SiO₂ on Si(110), Si dangling bond (backed by three Si, a centre of the Pb family) near the interface, 0.9 Å into the Si from interface 1, total charge 0, reaction: Si• + H2 → Si-H + H | RPBE + transition-state theory with a kT/h prefactor (remark: one path at one site in one model; the released atom ends up bonded, not free; the same calculation in HSE06 missed its lab check) | decadic logarithm of the forward rate constant in 1/s, corrected for zero-point energy, at 125 °C: 0.8 | decadic logarithm of the forward rate constant in 1/s, corrected for zero-point energy, at 400 °C: 6.0 | log10 of the ZPE-corrected reverse rate constant in s⁻¹ at 125 °C: 2.7 | log10 of the ZPE-corrected reverse rate constant in s⁻¹ at 400 °C: 7.1